{"formula": "Al(C2H5)3Cl on Al-terminated NiAl(100)", "xc": "r²SCAN+rVV10//rev-vdW-DF2", "remark": "the same calculation in rev-vdW-DF2 missed its lab check", "ΔE_form (ref. Al(s), CH4(g), HCl(g), H2(g)) [eV]": 1.16}
{"formula": "reaction H2* → 2 H* on Al-terminated γ-TiAl(110) precovered with 8.8 H per nm²", "case": "slab cell with a surface area of 1.37 nm²", "xc": "rev-vdW-DF2", "remark": "this method missed its lab check on clean surfaces' barriers", "forward activation barrier from the adsorbed reactant [eV]": 0.85, "E_a of the reverse step, with the products adsorbed apart as the reference [eV]": 1.19, "saddle-point energy with respect to the gaseous reactant [eV]": 0.80, "TS energy shift, covered minus clean surface, gas-referenced [eV]": -0.04}
{"formula": "amorphous In-Ga-O with In:Ga = 1:2", "case": "O atom (bonded to 1 In and 2 Ga at 1.83 to 2.31 Å), defect-free, melt-quenched sample 6", "xc": "LAK on r²SCAN geometries", "remark": "such values missed their lab check; a learned potential made the glass", "¹⁷O NMR quadrupolar coupling parameter C_Q [MHz]": 4.46}
{"formula": "(2×1)-reconstructed Si0.5Ge0.5(100) surface with each dimer atom terminated by one hydrogen atom", "case": "etch step (*Si)GeF3 + HF(g) → *SiH + GeF4(g) (HF breaking the last Ge-Si back bond; once the site has reacted with 2 HF), Ge center with bond distances of 1.73, 1.75 and 1.75 Å to F and 2.39 Å to Si before reaction, 2.39 Å bond cleaved, 1.22 nm² simulation cell", "xc": "HSE06-D3(BJ)//r²SCAN+rVV10 with a ωB97M-V cluster correction", "remark": "not checked against measurements; may include the relief of strain in an etched pit; one random arrangement of the alloy", "ΔE_rxn with reactants and products at infinite separation [eV]": 0.20, "relative energy of the adsorbed product state (separated reactants = 0) [eV]": -0.14, "E_des of the gaseous product [eV]": 0.34}
{"formula": "wurtzite ZnO", "sg": "P63mc", "case": "Cu on Zn's site, net spin 2 μB at charge +1 and 1 μB at charge 0", "xc": "HISS", "remark": "this method missed its lab check", "(+/0) donor level above the valence band [eV]": 0.26, "(+/0) donor level below the conduction band [eV]": 3.20}
{"formula": "borophosphosilicate glass with three B and two P to 14 Si (modelled as Si28B6P4O75)", "case": "reaction B-O + H2S → B-SH + H-O of one molecule with one B-O bond, at one 1.36 Å bond picked as typical, with the attacked B bonded to 3 O, and the leaving O to 1 B and 1 Si at an angle of 137° to the bond, in the product", "xc": "r²SCAN+rVV10", "remark": "the glass is a bond-switching model; the attacked bond doesn't fully break", "d(B–O) between the attacked and leaving atoms [Å]": 1.61, "distance between the attacked B and the S of the molecule [Å]": 1.96, "S(molecule)–H(transferred) distance [Å]": 2.78, "interatomic distance between the departing O and the migrating H [Å]": 1.02}
{"formula": "elementary step HCOOH(ad) → COOH(ad) + H(ad) on acac-modified Ir(211) (ligand density 1.6 nm⁻²)", "case": "1.82 nm² cell, acac: acetylacetonate", "xc": "r²SCAN+rVV10//rev-vdW-DF2", "remark": "the same calculation in rev-vdW-DF2 missed its lab check on clean surfaces' barriers; the layer has a lower arrangement that the search missed; counts from the reactant's rearranged layer; the top may be too high, as its layer is in a higher form than the reactant's; the search may have missed a lower arrangement of the layer", "E_a of the reverse step, with the products adsorbed apart as the reference [eV]": 1.59}
{"formula": "bare Mo(110)", "case": "loss peak (mostly the symmetric C-H stretch of CH3 bonded to O) in the infrared difference spectrum (after less before, reacting groups only, field normal to the surface, 20 cm-1 line width) of the step OMe* + H* → MeOH (earlier: MeOH dissociates at a bond to H), 1.1 nm² cell", "xc": "r²SCAN+rVV10", "remark": "not checked against measurements; the product may have lower forms", "IR intensity loss per cell (equivalent single line of the same peak height) [km/mol]": 18}
{"formula": "tungsten monocarbide (WC)", "sg": "No. 187", "case": "V_C–Cl complex", "xc": "r²SCAN+rVV10 on rescaled r²SCAN geometries", "remark": "not checked against measurements; the small cell strains the interstitial, raising its energy", "log10 of the vacancy concentration per host atom required to trap 50% of the Cl at 100 °C": -107.0, "log10 of the vacancy concentration per host atom required to trap 50% of the Cl at 400 °C": -59.0, "log10 of the vacancy concentration per host atom required to trap 50% of the Cl at 800 °C": -36.8}
{"formula": "rhombohedral lanthanum aluminum oxide", "case": "hydrogen interstitial paired with an aluminum vacancy (H_i–V_Al), charge -2, atom: O with 1 H at 0.98 Å, 1 Al at 1.93 Å and 4 La at 2.48 to 2.88 Å, 1.0 Å from the defect", "xc": "DFT-r2SCAN", "QTAIM atomic charge of O in the ground state [e]": -1.49, "shift in the QTAIM atomic charge of O from its value in the defect-free crystal [e]": 0.06}
{"formula": "amorphous multicomponent oxide with In, Ga and Zn cations in a mole ratio of 2:3:1", "case": "metal with a share of the trapped electrons at an O vacancy (charge 0)", "xc": "r²SCAN ΔSCF", "remark": "not checked against measurements; a learned potential made the glass; some sites include a lasting rearrangement of the glass", "Ga 2p XPS binding-energy shift from the element's average in the defect-free film (mean over 32 Ga-occupied sites) [eV]": -0.35, "Ga 2p BE shift vs. the defect-free film's Ga mean (lowest of 32 Ga sites) [eV]": -1.04, "ΔBE(Ga 2p) relative to the Ga mean in the defect-free film (max of 32 Ga sites) [eV]": 0.10, "1σ spread of the Ga 2p core-level binding-energy shift over 32 sites where that atom is Ga [eV]": 0.29, "ΔE_B(Ga 2p) relative to the Ga average in the defect-free film (mean of the 29 sites coordinated to 3 O) [eV]": -0.34, "ΔE_B(Ga 2p) relative to the Ga average in the defect-free film (mean of the 3 sites coordinated to 4 O) [eV]": -0.44}
{"formula": "CHCCHCHC* on Al/Cu-terminated η2-CuAl(001), Miller indices in the b < c < a setting", "xc": "rev-vdW-DF2", "remark": "this method missed its lab check", "reaction energy of formation from gaseous CH4 and gaseous H2 [eV]": 6.72}
{"formula": "ZrN", "sg": "Fm-3m", "case": "randomly placed Ru atoms on Zr sites, 12.0 per 100 lattice sites, or 24% of the Zr sites", "xc": "DFT-PBEsol", "typical d_NN(Ru–Ru) [Å]": 3.26, "typical d_NN(Ru→Zr) [Å]": 2.90, "typical d_NN(Ru→N) [Å]": 2.10, "typical d_NN(Zr–Zr) [Å]": 3.11, "typical d_NN(Zr→N) [Å]": 2.19, "typical d_NN(N–N) [Å]": 3.00}
{"formula": "amorphous In-Ga-O with In:Ga = 2:1", "case": "In atom (bonded to 6 O; to 5 O without the defect; 3.85 Å from the defect) at an O vacancy (charge 0; the missing O was bonded to 2 In and 2 Ga; nearest metals In at 1.7 Å, Ga at 1.7 Å, In at 2.1 Å, Ga at 2.9 Å and Ga at 3.6 Å)", "xc": "LAK on r²SCAN geometries", "remark": "such values missed their lab check, which had only other elements; a learned potential made the glass; includes a lasting rearrangement of the glass", "¹¹⁵In nuclear quadrupole coupling constant (C_Q) [MHz]": 105}
{"formula": "S-for-Cu substitution at the (101)[010] symmetric tilt grain boundary in the θ phase CuAl2", "case": "area per solute atom of 0.92 nm²", "xc": "DFT-r2SCAN", "remark": "not checked against measurements; a lower structure of the clean boundary exists", "free-surface segregation energy from its most stable form, off the lattice sites beside an empty Cu site, in bulk CuAl2 (negative if bound) (solute at its most stable site on either fracture surface) [eV]": -2.44}
{"formula": "IGZO (ZnInGaO4)", "sg": "No. 160", "case": "cobalt replacing zinc (Co_Zn), chemically ordered model, uncharged defects at 1E20/cm³, 3 unpaired e⁻ per defect", "xc": "HSE06 (partly with r²SCAN force constants) + T-matrix and Boltzmann transport", "remark": "the same calculation in r2SCAN missed its lab check; leaves out scattering by the defect's spin or reorientation; the real, disordered material conducts heat much less well", "phonon thermal conductivity normal to the c-axis at 300 K [W/m-K]": 27.8, "c-axis lattice thermal conductivity κ_L at 300 K [W/m-K]": 17.7}
{"formula": "dissociation of adsorbed Si3H8 into adsorbed SiH3SiH2SiH2 and H on the I-covered, Si-terminated NbSi2(10-12) surface (5.2 I nm⁻²)", "case": "slab cell with a surface area of 1.53 nm²", "xc": "r²SCAN+rVV10//rev-vdW-DF2", "remark": "the same calculation in rev-vdW-DF2 missed its lab check on clean surfaces' barriers; the layer rearranges into a higher form than its reference, and a lower one may exist; the surface itself rearranges; no saddle, as the path falls straight to the products", "ΔE from the separately adsorbed products to the top of the proposed path [eV]": 0.71}
{"formula": "α-cristobalite SiO2(101) with 4.9 single silanols per nm²", "case": "etch step (*CH2)(*O)2SiF + CH3F(g) → (*CH2)(*O)SiF2 + *OCH3 (CH3F breaking the Si-O back bond; CH2 in place of one of the site's O neighbours), 1.63 nm² cell", "xc": "r²SCAN+rVV10", "remark": "this method missed its lab check on barriers; a lower path may exist", "ΔE‡ relative to the adsorbed reactants [eV]": 3.32, "E_TS (relative to separated reactants) [eV]": 2.88, "back-reaction barrier [eV]": 2.08}
{"formula": "a single Sn adatom at an A step (with a square microfacet) of Co(0001)", "xc": "r²SCAN+rVV10", "remark": "this method missed its lab check on metal adatoms", "adsorption energy at the step foot, relative to the free atom (negative = bound) [eV]": -4.802}
{"formula": "bixbyite indium sesquioxide", "case": "indium vacancy paired with zinc replacing indium (V_In–Zn_In), 6-fold O-coordinated In site (mean distance 2.18 Å) and 6-fold O-coordinated In site (mean distance 2.19 Å), total magnetic moment 3 μB for q = +1 and 2 μB for q = 0", "xc": "DD-r²SCAN", "remark": "the same atoms are lower as another defect; the spin is unsure; the carrier changes its orbital on the way; such barriers missed their lab check, and real ones can be far lower", "Marcus electron-capture barrier, q = +1 [eV]": 0.28}
{"formula": "Pca2₁ ZrO2", "case": "(011)-oriented layer strained biaxially by +2%, whole-crystal polarization flip in which oxygen goes through the planes of metal atoms, by way of Pbcm", "xc": "HSE06 on r²SCAN+rVV10 geometries", "remark": "not checked against measurements", "energy barrier for polarization reversal [meV per formula unit]": 166.3}
{"formula": "Al", "sg": "Fm-3m", "case": "randomly placed Ga atoms on Al sites, 5.8 per 100 lattice sites, atoms at rest, averaged over directions", "xc": "PBEsol + Kubo-Greenwood", "remark": "the extrapolation to zero broadening is over 20% unsure", "residual resistivity ρ_0 [μΩ cm]": 1.1, "residual resistivity per unit defect concentration [μΩ cm per % of sites]": 0.19}
{"formula": "amorphous CaMgSi2O6", "case": "reaction Ca-O + H2 → Ca-H + H-O of one molecule with one Ca-O bond, at one 2.47 Å bond picked as typical, with the attacked Ca bonded to 5 O, and the leaving O to 1 Si, 2 Mg and 1 Ca at angles of 92°, 97° and 117° to the bond", "xc": "PBE0-D3(BJ) on r²SCAN+rVV10 geometries", "remark": "not checked against measurements; a learned potential made the glass; the search is unsure in glasses with a metal; includes a lasting rearrangement of the glass", "initial-state energy (molecule next to the bond) referenced to the free gas and the bare glass [eV]": -0.05}
{"formula": "amorphous In-Ga-O with In:Ga = 1:1", "case": "O atom (bonded to 1 In and 2 Ga at 1.83 to 2.13 Å), defect-free, melt-quenched sample 6", "xc": "r²SCAN with semicore states", "remark": "such values missed their lab check; a learned potential made the glass", "¹⁷O NMR quadrupolar coupling parameter C_Q [MHz]": 4.12}